Calculated properties

1. gaseous TaCl(OH), name: chloro(hydroxo)tantalum: ωB97X-D3(BJ) (remark: a ground state's spin is unsure) tantalum–chlorine distance 2.324 Å, tantalum–oxygen distance 1.878 Å, θ(Cl–Ta–O) 179 degrees
2. Hf(OiPr)4 adsorbed on bare TiN(100), coverage 0.56 per nm², intact: rev-vdW-DF2 d_min(Hf_ads-N_surf) 1.99 Å
3. otherwise hydrogen-terminated Si(001) 2x1 surface, reaction H2O(g) → OH* + H* (dissociative adsorption) at the two atoms of one dimer (bare Ge and bare Ge), 2.36 nm² cell: transition-state theory on HSE06-D3(BJ)//r2SCAN+rVV10 (remark: r2SCAN+rVV10 missed its lab check on barriers) log10 of the rate in s⁻¹ per unoccupied site for gas-phase reactant at 1 Torr crossing the barrier at 400 °C 1.0, log10 of the rate in s⁻¹ per unoccupied site for gas-phase reactant at 1 Torr crossing the barrier at 600 °C 1.3, log10 of the rate in s⁻¹ per unoccupied site for gas-phase reactant at 1 Torr crossing the barrier at 800 °C 1.6, log10 of the rate in s⁻¹ per unoccupied site for gas-phase reactant at 1 Torr crossing the barrier at 1000 °C 1.8, log₁₀ of the first-order rate constant for reaction from the adsorbed state, in s⁻¹, at 400 °C 7.0, log₁₀ of the first-order rate constant for reaction from the adsorbed state, in s⁻¹, at 600 °C 8.1
4. isolated neutral C–Pb diatomic system, lowest electronic state found, head-on collision, by centre-of-mass energy: scalar-relativistic LDA (remark: not checked against measurements; lacks spin-orbit coupling, which matters here) r_min at 1 eV 1.512 Å, r_min at 3 eV 1.450 Å, r_min at 10 eV 1.316 Å, r_min at 30 eV 1.130 Å, r_min at 100 eV 0.888 Å